When tetragonal La₅Si₃O (I4/mcm, #140) is calculated with r2SCAN, the La 5d contribution to N(E_F) in states per eV per La atom is 0.98, the La 4f contribution to N(E_F) in states per eV per La atom is 0.083, the Si 3p contribution to N(E_F) in states per eV per Si atom is 0.13 and the O 2p contribution to N(E_F) in states per eV per O atom is 0.061. We ran r2SCAN on tetragonal BaIrPtGe₂ (I4̄m2, #119) and found that its ΔE_f is -0.72 eV per atom.